DFT results

gadolinium ditelluride (100) (P4/nmm), 11.0 Å thick / DFT (r2SCAN) / electron work function 5.18 eV